Crystal, Symmetry, Case, Method, Remark, Result
SrFe2HfO6, R3, "neutral Sr vacancy, 40-atom cell", DFT-PBE, -, calculated widest gap near the Fermi level 0.390 eV; calculated gap between filled and empty levels 0.390 eV
orthorhombic TiGeSi, Fdd2, "(110) surface, 10.6 Å film", DFT-r2SCAN, -, surface energy 1.7 J/m2
tetragonal Li6SiWS8, P-42m, "neutral S vacancy defect (4-fold site), 32-atom cell", DFT-PBE, "doubtful: the average over energy may be far from the value at the Fermi level itself, and can even change the other way", density of states within about 0.4 eV of the Fermi level 0.288 states/eV per atom
hexagonal WCu5, P6322, -, PET-OMat-S (machine-learned potential), -, formation energy 0.3 eV/atom